Simulation summary

LiCaIrH6 (R3m) by r2SCAN meta-GGA -> density 3.92 g/cm³, energy above competing phases 140 meV/atom, cohesive energy 3.26 eV/atom
La3In3SnTe7 (R3) by r2SCAN+rVV10 -> density 5.89 g/cm³, energy above competing phases 110 meV/atom, cohesive energy 4.04 eV/atom
K2Au (Pnma) by r2SCAN meta-GGA -> density 4.00 g/cm³, energy above competing phases 49 meV/atom, cohesive energy 1.90 eV/atom, states at Fermi level 0.76 per eV per atom
Na4O(O2) (P2/m) by r2SCAN meta-GGA -> density 2.28 g/cm³, energy above competing phases 45 meV/atom, cohesive energy 3.05 eV/atom
NaLi2PdH3 (P4/mmm) by r2SCAN meta-GGA -> density 3.16 g/cm³, cohesive energy 2.59 eV/atom, states at Fermi level 0.05 per eV per atom
NbPtAu (Imm2) by DFT (PBEsol) -> density 16.64 g/cm³, states at Fermi level 0.50 per eV per atom
Y2CoRhB4 (Pmc21) by r2SCAN meta-GGA -> density 6.63 g/cm³, cohesive energy 6.02 eV/atom, states at Fermi level 0.133 per eV per atom
Sm2CoAlO6 (R-3) by r2SCAN+U -> density 7.70 g/cm³, energy above competing phases 5 meV/atom
K2Li12S7 (P-6) by r2SCAN meta-GGA -> density 1.88 g/cm³, energy above competing phases 28 meV/atom, cohesive energy 3.43 eV/atom
ordered LiBa0.5Sr0.5Bi (P-3m1) by r2SCAN+rVV10 -> density 5.88 g/cm³, energy above competing phases 3 meV/atom, cohesive energy 3.10 eV/atom
La2YAu2 (P4/mbm) by r2SCAN meta-GGA -> density 8.95 g/cm³, energy above competing phases 38 meV/atom, cohesive energy 4.49 eV/atom, states at Fermi level 1.01 per eV per atom
HfTaC2 (R-3m) by r2SCAN meta-GGA -> density 13.58 g/cm³, cohesive energy 8.32 eV/atom, states at Fermi level 0.27 per eV per atom [measured: Ta0.5Hf0.5C (alloy, rock salt, Fm-3m): density = 13.6 g/cm³ (X-ray diffraction)]
LiTlHPO3 (P31c) by r2SCAN+rVV10 -> density 4.75 g/cm³, cohesive energy 4.39 eV/atom [measured: LiTlHPO3 (monoclinic, C2): density = 4.91 g/cm³ (single crystal)]
Th2(CN2)N2 (Cmce) by r2SCAN meta-GGA -> density 8.61 g/cm³, energy above competing phases -230 meV/atom, cohesive energy 6.98 eV/atom
Cs4GeBr3Cl3 (R3c) by r2SCAN+rVV10 -> density 3.68 g/cm³, cohesive energy 3.24 eV/atom
MoOsB4 (Pmma) by r2SCAN meta-GGA -> density 9.95 g/cm³, cohesive energy 6.80 eV/atom, states at Fermi level 0.168 per eV per atom
BaPdH3 (P4/mbm) by DFT (PBEsol) -> density 6.58 g/cm³, states at Fermi level 0.18 per eV per atom
BaPt3Ge (P4mm) by r2SCAN meta-GGA -> density 12.97 g/cm³, cohesive energy 5.36 eV/atom, states at Fermi level 0.20 per eV per atom
SrGa3 (Cmcm) by r2SCAN+rVV10 -> density 5.56 g/cm³, energy above competing phases 0 meV/atom, cohesive energy 3.29 eV/atom, states at Fermi level 0.28 per eV per atom
Ba2Cd (I4/mcm) by r2SCAN meta-GGA -> density 4.48 g/cm³, cohesive energy 1.92 eV/atom
rhombohedral CsGeCl3 by r2SCAN meta-GGA -> density 3.20 g/cm³, energy above competing phases -25 meV/atom, cohesive energy 3.23 eV/atom [measured: CsGeCl3 (hexagonal): density = 3.15 g/cm³ (298 K)]
CaAuBi (P63mc) by r2SCAN meta-GGA -> density 9.43 g/cm³, energy above competing phases 47 meV/atom, cohesive energy 3.36 eV/atom, states at Fermi level 0.05 per eV per atom
MgF2 (C2/m) by r2SCAN+rVV10 -> density 2.72 g/cm³, energy above competing phases 47 meV/atom, cohesive energy 5.02 eV/atom, states at Fermi level 0.00 per eV per atom [measured: MgF2 (P42/mnm): cohesive energy = 4.91 eV per atom (heats of formation); MgF2 (tetragonal, P42/mnm): density = 3.177 g/cm³ (single crystal, 298 K)]
K2BaBr4 (I-42d) by r2SCAN+rVV10 -> density 3.85 g/cm³, energy above competing phases 2 meV/atom, cohesive energy 3.65 eV/atom
CuAl4 (P4/mcc) by DFT (PBE) -> density 3.47 g/cm³, energy above competing phases 112 meV/atom, cohesive energy 3.45 eV/atom, states at Fermi level 0.39 per eV per atom
MnF2 (P4_2/nmc) by r2SCAN+U -> density 4.39 g/cm³, energy above competing phases 25 meV/atom [measured: MnF2 (P42/mnm): density = 3.98 g/cm³ (single crystal)]
ordered RuIn0.5Ga1.5 (C2) by r2SCAN meta-GGA -> density 9.61 g/cm³, energy above competing phases 113 meV/atom, cohesive energy 4.19 eV/atom
CaMnAsH (R-3m) by r2SCAN meta-GGA -> density 3.77 g/cm³, energy above competing phases 83 meV/atom, cohesive energy 3.41 eV/atom
NaSr2As2H (P3m1) by r2SCAN meta-GGA -> density 3.80 g/cm³
BaZnF4 (Cmc2_1) by r2SCAN meta-GGA -> density 5.21 g/cm³, energy above competing phases 2 meV/atom, cohesive energy 4.58 eV/atom
Ra2YBiO6 (Fm-3m) by r2SCAN meta-GGA -> density 8.58 g/cm³, cohesive energy 5.25 eV/atom
Mg2RuH6 (C2/m) by r2SCAN meta-GGA -> density 3.56 g/cm³, cohesive energy 3.04 eV/atom